DFT results

compound  space group  method  result
tetragonal YbAu2Si2  I4/mmm, No. 139  DFT (r2SCAN)  Bader volume averaged over Yb sites 16.1 Å³; Bader volume averaged over Au sites 22.2 Å³; Bader volume averaged over Si sites 15.9 Å³
orthorhombic LaGaSi  Pmma, No. 51  DFT (r2SCAN)  Bader volume averaged over La sites 23.4 Å³; Bader volume averaged over Ga sites 22.1 Å³; Bader volume averaged over Si sites 22.2 Å³
MgCu4Ga  F-43m  DFT (r2SCAN)  Bader volume averaged over Mg sites 5.7 Å³; Bader volume averaged over Cu sites 14.3 Å³; Bader volume averaged over Ga sites 17.6 Å³
rhombohedral La2IrCl  R-3m, No. 166  r2SCAN+rVV10  Bader volume averaged over La sites 23.9 Å³; Bader volume averaged over Ir sites 32.9 Å³; Bader volume averaged over Cl sites 31.0 Å³
Hf5TiFe6  Immm  DFT (r2SCAN)  Bader volume averaged over Hf sites 13.6 Å³; Bader volume averaged over Ti sites 10.2 Å³; Bader volume averaged over Fe sites 16.9 Å³
tetragonal Sc2Ir5P2  P4/mmm, No. 123  DFT (r2SCAN)  Bader volume averaged over Sc sites 9.7 Å³; Bader volume averaged over Ir sites 18.1 Å³; Bader volume averaged over P sites 12.8 Å³
rhombohedral Y4Cu3Ga  R-3m, No. 166  DFT (r2SCAN)  Bader volume averaged over Y sites 16.8 Å³; Bader volume averaged over Cu sites 24.9 Å³; Bader volume averaged over Ga sites 28.6 Å³
monoclinic Ca2Sb2S5  P21/c, No. 14  r2SCAN+rVV10  Bader volume averaged over Ca sites 13.6 Å³; Bader volume averaged over Sb sites 24.5 Å³; Bader volume averaged over S sites 29.9 Å³